DFT results

According to rev-vdW-DF2, AlH₃Cl* + Rh(CO)₂* → RhH(CO)₂* + AlH₂Cl* on RhAl(110) (Al/Rh termination) (remark: the saddle has no imaginary mode on a rigid slab) has an Al-H bond length in the transition state (breaking bond) of 3.15 Å, a H···Rh distance in the TS geometry (bond making) of 1.67 Å, a net QTAIM charge on the adsorbate in the transition state of -0.78 e and a ZPE difference between transition state and initial state of -0.02 eV.
At the rev-vdW-DF2 level, a pseudomorphic Ag overlayer on W(110) (remark: the same calculation in r2SCAN+rVV10 missed its lab check on wetting) shows a per-atom energy of deposited monolayer 1 relative to the unstrained bulk metal (negative if the film wets the substrate) of -0.36 eV, a formation energy per atom of monolayer 2 relative to the unstrained bulk metal of -0.03 eV, a formation energy per atom of monolayer 3 relative to the unstrained bulk metal of 0.04 eV, a γ(1 ML/substrate) − γ(bare substrate), with μ_metal = E_bulk of -0.82 J/m2, a −E_ads per atom for the first monolayer, relative to free atoms (positive = bound) of 3.13 eV and an energy change per atom on swapping the first monolayer with the substrate's outermost layer of 1.80 eV.
At the rev-vdW-DF2//r2SCAN+rVV10 level, the reaction Si3H8(g) + H* → Si2H5* + SiH4(g) (exchange with a surface group; the molecule's Si atom gives one of its own H atoms to the leaving group, and takes the surface's) at a surface Si atom on Si(110)-H surface (surface supercell of 1.25 nm²) (remark: not checked against measurements) shows an energy barrier measured from the adsorbed state of 1.65 eV, an energy of the transition state above the separated reactants of 1.30 eV, a reverse barrier from the adsorbed products of 1.72 eV and an overall activation energy, largest rise from any state to a later one, with desorption included of 1.65 eV.
According to r2SCAN+rVV10, a 6-atom Bi cluster on single-layer hexagonal BN (energetically preferred flat adsorption geometry) (remark: the flat form may be barely stable, or a saddle) has a closest Bi···Bi contact within the cluster of 2.83 Å, a d_min(N_surf) of 3.74 Å, an overall charge state of the cluster from Bader charge analysis of 0.12 e, a sum of the Hirshfeld spin moments of the cluster atoms of 1.8 Bohr magnetons and an energy to detach the cluster from the support with its shape held frozen (positive if bound) of 0.96 eV.